Calculated properties

Calculations on cubic BN (F-43m) with a 6.25% S fraction on the N sublattice (5.3×10²¹ cm⁻³) (periodic array of neutral dopants, at the undoped r2SCAN lattice, no spin-orbit coupling) with LAK on r²SCAN geometries (remark: the same calculation in HSE06 missed its lab check) yield a calculated change in the gap between the host-like VBM and CBM on doping of -0.554 eV.

With LAK on r²SCAN geometries, we obtain for Lu-doped ZnO (P63mc, 1.39% of Zn sites substituted, 5.9×10²⁰ cm⁻³) (periodic array of neutral dopants, at the undoped r2SCAN lattice, no spin-orbit coupling) (remark: the same calculation in HSE06 missed its lab check) a calculated change in the gap between the host-like VBM and CBM on doping of 0.022 eV.

Calculations on Si-substituted GaSb (F-43m, 1.56% Si occupancy on the Ga site, 2.7×10²⁰ cm⁻³) (periodic array of neutral dopants, at the undoped r2SCAN+rVV10 lattice, no spin-orbit coupling) with r2SCAN meta-GGA (remark: the same calculation in HSE06 missed its lab check) yield a calculated change in the gap between the host-like VBM and CBM on doping of -0.065 eV.

With TASK on r²SCAN geometries, we obtain for cubic BN (F-43m) with Ge on 1.56% of the N sites (1.3×10²¹ cm⁻³) (periodic array of neutral dopants, at the undoped r2SCAN lattice, site symmetry 3m, no spin-orbit coupling) (remark: not checked against measurements; another form is close in energy, and other methods may prefer it; other states lie between the host-like edges) a calculated change in the gap between the host-like VBM and CBM on doping of 0.183 eV.

Calculations on Zn2SnO4 (P4122) with Sb on 25% of the Sn sites (3.1×10²¹ cm⁻³) (periodic array of neutral dopants, at the undoped r2SCAN lattice, no spin-orbit coupling) with r2SCAN meta-GGA (remark: the same calculation in HSE06 missed its lab check) yield a calculated change in the gap between the host-like VBM and CBM on doping of -0.237 eV.

Calculations on the 4H polytype of SiC (P6₃mc) in which sulfur occupies 1.56% of the carbon sites (7.6×10²⁰ dopants per cm³) (periodic array of neutral dopants, site beside 4 Si (hexagonal), at the undoped r2SCAN lattice, site symmetry m, no spin-orbit coupling) with HSE06 on r²SCAN geometries (remark: not checked against measurements; another form is close in energy, and other methods may prefer it; other states lie between the host-like edges) yield a calculated change in the gap between the host-like VBM and CBM on doping of -0.015 eV and a calculated HOMO–LUMO gap of the doped supercell over the sampled k-points of 0.657 eV.

With HSE06 on r²SCAN geometries, we obtain for BP (F-43m) with a substitutional tin concentration of 1.3×10²¹ cm⁻³ (3.12% of the boron sublattice) (periodic array of neutral dopants, at the undoped r2SCAN lattice, no spin-orbit coupling) (remark: this method missed its lab check) a calculated change in the gap between the host-like VBM and CBM on doping of -0.181 eV.

With r2SCAN meta-GGA, we obtain for In2O3 (Ia-3) at a substitutional Ce doping level of 1.9×10²¹/cm³ (6.25% of In positions) (periodic array of neutral dopants, site beside 6 O, at the undoped r2SCAN lattice, site symmetry 2, no spin-orbit coupling) (remark: the same calculation in HSE06 missed its lab check; another form is close in energy, and other methods may prefer it; dopant states pin the Fermi level, so the carrier count is an estimate) a calculated change in the gap between the host-like VBM and CBM on doping of 0.289 eV.

Calculations on GaN (P63mc) at a doping level of 2.7×10²¹ cm⁻³ (6.25% substitution of N by Bi) (periodic array of neutral dopants, at the undoped r2SCAN lattice, no spin-orbit coupling) with TASK on r²SCAN geometries (remark: the same calculation in HSE06 missed its lab check; other states lie between the host-like edges) yield a calculated change in the gap between the host-like VBM and CBM on doping of 0.008 eV.

With HSE06 on r²SCAN geometries, we obtain for the 4H polytype of SiC (P6₃mc) in which sulfur occupies 1.56% of the silicon sites (7.6×10²⁰ dopants per cm³) (periodic array of neutral dopants, site beside 4 C (hexagonal), at the undoped r2SCAN lattice, site symmetry m, no spin-orbit coupling) (remark: not checked against measurements; another form is close in energy, and other methods may prefer it; other states lie between the host-like edges) a calculated change in the gap between the host-like VBM and CBM on doping of -0.059 eV and a calculated HOMO–LUMO gap of the doped supercell over the sampled k-points of 1.712 eV.

With TASK on r²SCAN+rVV10 geometries, we obtain for 2H-MoSe2 (P63/mmc) with O on 2.08% of the Se sites (6.7×10²⁰ cm⁻³) (bulk layered crystal, periodic array of neutral dopants, at the undoped r2SCAN+rVV10 lattice, no spin-orbit coupling) (remark: the same calculation in HSE06 missed its lab check; other states lie between the host-like edges) a calculated change in the gap between the host-like VBM and CBM on doping of -0.003 eV.

With LAK on r²SCAN geometries, we obtain for AlN (P63mc) with O on 2.78% of the N sites (1.3×10²¹ cm⁻³) (periodic array of neutral dopants, at the undoped r2SCAN lattice, no spin-orbit coupling) (remark: the same calculation in HSE06 missed its lab check) a calculated change in the gap between the host-like VBM and CBM on doping of -0.263 eV.

Calculations on Zr-doped α-Ga2O3 (R-3c) with 6.25% of the Ga sites substituted (2.6×10²¹ cm⁻³) (periodic array of neutral dopants, at the undoped r2SCAN lattice, no spin-orbit coupling) with r2SCAN meta-GGA (remark: the same calculation in HSE06 missed its lab check) yield a calculated change in the gap between the host-like VBM and CBM on doping of 0.270 eV.

Calculations on the 3C polytype of SiC (F-43m) with oxygen substituting for 6.25% of the silicon at a dopant density of 3.0×10²¹ cm⁻³ (periodic array of neutral dopants, at the undoped r2SCAN lattice, site symmetry mm2, no spin-orbit coupling) with LAK on r²SCAN geometries (remark: not checked against measurements; other states lie between the host-like edges) yield a calculated change in the gap between the host-like VBM and CBM on doping of 0.413 eV.

With r²SCAN on r²SCAN+rVV10 geometries, we obtain for 2H-MoSe2 (space group P63/mmc) doped with 2.0×10²¹ cm⁻³ sulfur occupying 6.25% of the selenium sites (bulk layered crystal, periodic array of neutral dopants, at the undoped r2SCAN+rVV10 lattice, no spin-orbit coupling) (remark: the same calculation in HSE06 missed its lab check) a calculated change in the gap between the host-like VBM and CBM on doping of -0.001 eV.

With TASK on r²SCAN geometries, we obtain for Sb_Mg-doped MgZnO2 (Pmc2_1, 3.12% of Mg sites, 6.6×10^20 cm^-3) (ordered alloy, periodic array of neutral dopants, at the undoped r2SCAN lattice, no spin-orbit coupling) (remark: the same calculation in HSE06 missed its lab check) a calculated change in the gap between the host-like VBM and CBM on doping of 0.073 eV.